Computed values

formula & symmetry & case & functional & remark & result & experimental value \\
\hline
Cs3In3Sb2 & R-3m, rhombohedral & - & r²SCAN & - & mass density 5.234 g/cm^3; avg. NN distance rNN 3.423 Å; cell length a 6.363 Å; lattice parameter c 26.78 Å; mean bond length between the Sb site and its 3 nearest neighbours 3.184 Å & - \\
As2O2Te & I4/mmm, tetragonal & - & GGA-PBEsol & - & mass density 6.651 g/cm^3; avg. NN distance rNN 2.329 Å; cell length a 3.635 Å; lattice parameter c 11.70 Å; mean bond length between the As site and its 4 nearest neighbours 2.124 Å & - \\
Gd9ZnGa2 & Cmmm, orthorhombic & - & GGA-PBEsol & - & mass density 8.384 g/cm^3; avg. NN distance rNN 3.171 Å; cell length a 5.027 Å; length of lattice vector b 15.12 Å; lattice parameter c 8.441 Å; average distance from the Gd site to its first coordination shell 3.349 Å & - \\
SnO2 (stannic oxide) & Fd-3m, cubic & -3.6% uniaxial strain parallel to [110] & HSE & - & mass density 5.735 g/cm^3; avg. NN distance rNN 2.076 Å; shortest O–neighbor distance in the first coordination shell 2.067 Å; maximum first-shell O–neighbour separation r_max 2.100 Å; mean ε_trans 0.827 % & unstrained SnO2 (tetragonal, hexagonal or orthorhombic): density = 6.95 g/cm³ \\
NbMoTi4Si2C8 & Pm, monoclinic & - & r²SCAN & - & mass density 4.433 g/cm^3; avg. NN distance rNN 1.961 Å; cell length a 5.790 Å; length of lattice vector b 3.259 Å; lattice parameter c 10.57 Å; conventional unit-cell parameter β 91.42 ° & - \\
KCu2AsO4 & I222, orthorhombic & - & GGA-PBEsol & - & mass density 4.581 g/cm^3; avg. NN distance rNN 1.914 Å; cell length a 5.256 Å; length of lattice vector b 5.913 Å; lattice parameter c 7.117 Å; mean bond length between the Cu site and its 4 nearest neighbours 2.226 Å & - \\
Sn7Ge4C & P3m1, trigonal & - & r²SCAN & - & mass density 5.564 g/cm^3; avg. NN distance rNN 2.575 Å; cell length a 4.293 Å; lattice parameter c 21.19 Å; mean bond length between the C site and its 4 nearest neighbours 2.438 Å & - \\
CuHg2GaS4 & I-42m, tetragonal & - & GGA-PBEsol & - & mass density 6.293 g/cm^3; avg. NN distance rNN 2.360 Å; cell length a 5.528 Å; lattice parameter c 11.44 Å; mean bond length between the Cu site and its 4 nearest neighbours 2.293 Å & - \\
C26H26Br2N2O3 & P-1, triclinic & - & rVV10 & - & mass density 1.583 g/cm^3; avg. NN distance rNN 1.192 Å; cell length a 8.445 Å; length of lattice vector b 12.78 Å; lattice parameter c 12.88 Å; mean bond length between the O site and its 2 nearest neighbours 1.385 Å & - \\
Mg4GaPb & Fd-3m, cubic & - & r²SCAN & - & mass density 4.247 g/cm^3; avg. NN distance rNN 2.814 Å; cell length a 13.28 Å & - \\
Cu3FePdNi3 & P4mm & - & GGA-PBEsol & - & mass density 9.629 g/cm^3; avg. NN distance rNN 2.468 Å; cell length a 2.576 Å; lattice parameter c 13.74 Å; mean bond length between the Cu site and its 12 nearest neighbours 2.522 Å & - \\
CaTiRhP2 & I-4m2, tetragonal & - & GGA-PBEsol & - & mass density 5.081 g/cm^3; avg. NN distance rNN 2.547 Å; cell length a 4.044 Å; lattice parameter c 10.11 Å; mean bond length between the Ti site and its 4 nearest neighbours 2.407 Å & - \\
Zr7Mo & P4/mmm, tetragonal & - & r²SCAN & - & mass density 6.859 g/cm^3; avg. NN distance rNN 3.056 Å; cell length a 3.314 Å; lattice parameter c 16.19 Å; average distance from the Zr site to its first coordination shell 3.196 Å & - \\
In3GaAl2Sb5P & Cm & - & r²SCAN & - & mass density 5.038 g/cm^3; avg. NN distance rNN 2.612 Å; cell length a 14.65 Å; length of lattice vector b 4.420 Å; lattice parameter c 12.49 Å; conventional unit-cell parameter β 115.4 ° & - \\
V2GaSi & P63/mmc, hexagonal & - & r²SCAN & - & mass density 5.537 g/cm^3; avg. NN distance rNN 2.420 Å; cell length a 3.313 Å; lattice parameter c 12.60 Å; mean bond length between the Si site and its 6 nearest neighbours 2.358 Å & - \\
C18H10Cl2Bi2 & P21/c, monoclinic & - & HSE06+D3 & - & mass density 2.645 g/cm^3; avg. NN distance rNN 1.311 Å; cell length a 14.15 Å; length of lattice vector b 7.897 Å; lattice parameter c 8.094 Å; conventional unit-cell parameter β 96.74 ° & - \\
ordered Cd0.75Hg0.25S0.75Se0.25 & P4/mmm, tetragonal & - & r²SCAN & - & mass density 6.964 g/cm^3; avg. NN distance rNN 2.753 Å; cell length a 5.557 Å; lattice parameter c 5.505 Å; mean bond length between the Hg site and its 6 nearest neighbours 2.770 Å & - \\
CuO2F & C2221, orthorhombic & - & r2SCAN+D3(BJ) & - & mass density 4.643 g/cm^3; avg. NN distance rNN 1.598 Å; length of lattice vector b 6.283 Å; lattice parameter c 4.582 Å; mean bond length between the Cu site and its 4 nearest neighbours 1.884 Å & - \\
SrZn6 & P4/mmm, tetragonal & - & r²SCAN & doubtful & mass density 5.782 g/cm^3; avg. NN distance rNN 2.607 Å & - \\
Ca2FeRu3Si2P2 & Cm, monoclinic & - & r²SCAN & - & mass density 5.806 g/cm^3; avg. NN distance rNN 2.442 Å; cell length a 11.24 Å; length of lattice vector b 11.49 Å; lattice parameter c 5.741 Å; conventional unit-cell parameter β 120.7 ° & - \\
CrPd3Au & C2/c, monoclinic & (001)-layered antiferromagnetic order & GGA-PBEsol & - & mass density 12.78 g/cm^3; avg. NN distance rNN 2.720 Å & - \\
Sc4BiSe3 & Pmmm, orthorhombic & - & r²SCAN & - & mass density 5.874 g/cm^3; avg. NN distance rNN 2.751 Å & - \\
Ag2ScSbSe4 & Cmme & - & r²SCAN & - & mass density 6.330 g/cm^3; avg. NN distance rNN 2.762 Å; cell length a 8.024 Å; length of lattice vector b 11.46 Å; lattice parameter c 7.965 Å; mean bond length between the Sc site and its 6 nearest neighbours 2.787 Å & - \\
Ti3NiPd2Ge2Si & Amm2 & - & r²SCAN & - & mass density 7.414 g/cm^3; avg. NN distance rNN 2.476 Å; cell length a 3.684 Å; length of lattice vector b 11.26 Å; lattice parameter c 6.357 Å; mean bond length between the Ni site and its 4 nearest neighbours 2.364 Å & - \\